TiF₂ adsorbed on the N/Ti termination of TiN(100)
functional: rev-vdW-DF2
shortest Ti–N bond length between adsorbate and surface: 1.86 Å
shortest adsorbate-surface Ti-Ti bond length: 2.92 Å
shortest F–Ti bond length between adsorbate and surface: 2.23 Å
length of the Ti–F bond in the adsorbed state: 1.90 Å